First-principles data

According to HSE06, orthorhombic InSmS3 (Pnma) (remark: 4f levels left out) has a computed direct band gap of 1.93 eV and a computed band gap with SOC of 1.67 eV.

According to derived from the study of a defect (r²SCAN, against HSE06's band edges), and from the study of self-trapping (r²SCAN, with the carrier's self-interaction removed), interstitial H in In3GaO6 (Ia-3) has an energy cost of replacing a hole with a proton of -1.41 eV.

At the r2SCAN level, the (112) surface of tetragonal Ag2Lu (I4/mmm) shows a surface energy σ of 1.27 J/m².

At the RPA, on RPBE's structures level, the (01-12) surface of rhombohedral Ti3Sc5N8 (R-3m) shows a RPA adsorption energy of CO of -0.31 eV.

At the HSE06 level, trigonal GaIn32Sc15O72 (P3) shows a computed electronic band gap of 3.94 eV.

According to r2SCAN, tetragonal Ni5V4 (I4/mmm) has a crystal elongation from the Wulff construction of 1, an equilibrium crystal shape (ECS) flatness of 1.04, an area-weighted mean surface energy from the Wulff construction of 2.38 J/m² and an energy of formation for a particle 5 nanometres in size of 0.100 eV/atom.

According to r2SCAN, triclinic Al4Mn3La12Se28 (P1) has an average volume per atom of 26.5 Å³ per atom.

According to PBEsol, the (11-20) surface of Laves phase Ni3Ti2Si (no spin) has a surface energy σ of 2.53 J/m².

At the r2SCAN level, the (001) surface of tetragonal Al2Ga2Sr (I4/mmm) shows a surface energy σ of 0.97 J/m².

According to r2SCAN, hexagonal Ga3Co2Ti3 (P-62m) has an incompressibility of 145 GPa.

At the r²SCANh level, rhombohedral IrKS2 (R-3m) shows a computed electronic band gap of 2.19 eV.

According to r²SCAN+rVV10, Tl3SbS3 (R3m) has a heat of formation of -0.43 eV/atom.

At the learned potential, on a structure that it relaxed and DFT didn't level, the (111) surface of orthorhombic CoFe2B2 (Cmmm) (slab: large) shows an E_ads(F) from an ML potential on its own relaxed geometry without DFT relaxation of -0.686 eV.

According to r2SCAN, the (110) surface of cubic InCo6Sc12 (Im-3) (remark: on (110), next to Co and Sc) has an adsorption energy ΔE_ads of CH4 dissociated into neighboring fragments, calculated with r2SCAN of -1.03 eV.

At the r²SCAN+rVV10 level, AlSiCN (P3m1) shows an average volume per atom of 10.3 Å³ per atom.

According to LDA, hexagonal Zr4SiC3 (P6_3/mmc) has an incompressibility of 198 GPa.

At the r²SCAN+rVV10 level, tetragonal AlGaAg2Se4 (I-4) shows an incompressibility of 60 GPa.

According to r2SCAN, the (110) surface of tetragonal Nb2ScO6 (P4_2/mnm) has a work function Φ of 4.45 eV.

According to HSE06, triclinic ReV8Bi7O32 (P1) has a computed electronic band gap of 1.66 eV.

According to r²SCANh, trigonal Sc17Cu18SbO36 (P-3m1) has a computed electronic band gap of 3.09 eV.

According to r2SCAN, cubic VCo2Ge (Fm-3m) has a modulus of elasticity in shear of 91 GPa and an elastic modulus of 241 GPa.

According to r2SCAN, monoclinic GaCs3O3 (C2/m) has a heat of formation of -1.70 eV/atom.

According to r2SCAN, the (106) surface of tetragonal Au7Cu5 (P4/mmm) has a surface energy σ of 1.08 J/m².

At the r2SCAN level, the (112) surface of tetragonal TlPd5S (P4/mmm) shows a work function Φ of 4.64 eV.

According to r²SCAN+rVV10, against HSE06's band edges, interstitial beryllium (Be_i) in tetragonal GaInCuAgTe4 (I-4) has a donor CTL below the CB minimum of 0.38 eV and a depth ΔE of the deepest defect level from the closer of E_c and E_v of 0.38 eV.

At the r2SCAN level, rhombohedral Ti2F (R-3m) shows an average volume per atom of 13.4 Å³ per atom.

At the r2SCAN level, orthorhombic SnIr4Mg3 (Pmmm) shows an average volume per atom of 15.2 Å³ per atom.

According to r2SCAN, cubic VHf7O16 (Fm-3m) (remark: the magnetic order is undecided) has a largest site-resolved magnetic moment of 0.94 μ_B, a net magnetization of 0.05 T and an E(lowest non-FM order) − E(FM) of 0.0 meV per magnetic atom.

At the r2SCAN level, tetragonal IrMn2 (P4/mmm) shows a heat of formation of -0.40 eV/atom.

According to r2SCAN, hexagonal Ni2Sc6Ge (P-62m) has a density of 4.34 g cm⁻³, a decomposition energy (negative if stable) of 116 meV per atom, an E_coh per atom of 4.53 eV/atom and an electronic density of states at the Fermi level N(E_F) of 0.89 per eV per atom.

At the r²SCAN+rVV10 level, interstitial nickel (Ni_i) in cubic CdHg3Te4 (P-43m) shows a Ni–host binding energy for a single guest atom of -1.34 eV, a V(host + one Ni atom) − V(host) of 3.8 Å3 and a Ni-induced change in net cell magnetic moment (one atom added) of 0.00 μ_B.

According to r²SCAN+rVV10, MgCd2Te3 (Cc) has a donor level depth E_C − E_D (hydrogenic model) of 23.6 meV, an effective Bohr radius of a hydrogenic donor of 33.3 Å and an ε_static (point-charge screening) of 9.2.